First-principles data

Within PBEsol, ZrCu4Ag in F-43m is found to have a ρ_calc of 9.20 g/cm^3, an E_hull (compound itself excluded from the hull) of -39 meV/atom and a N(E_F) of 0.67 per eV per atom.

The (031) surface of Sc5Pd2Ga5 in Immm was studied in PBEsol, where its workfunction equals 4.01 eV.

Experiment gives ZnS (P63mc) a band gap of 3.91 eV (2H, 2 K, gap at Gamma). Within G0W0 with spin-orbit coupling, wurtzite ZnS in P63mc is found to have a computed band gap of 3.75 eV.

Within r2SCAN+rVV10, the (010) surface of Ga11TiSe30 in P1 is found to have an E_surf of 0.15 J/m^2.

Within r²SCAN, Ca2Pt2Ge(101) in C2/c is found to have a workfunction of 3.28 eV.

ScTiGe4 in Amm2 was studied in r2SCAN+rVV10, where its elastic shear modulus equals 74 GPa and its Young modulus equals 178 GPa.

Within r²SCAN, Sr24MgIr7O48 in P-1 (remark: the magnetic order is undecided) is found to have a maximum local magnetic moment of 1.15 μ_B, a magnetization of 0.01 T and a magnetic energy difference ΔE = E_other − E_FM (lowest-energy other order) of -8 meV per magnetic atom.

Within r²SCAN, zinc orthosilicate phase II(110) is found to have an E_surf of 1.11 J/m^2.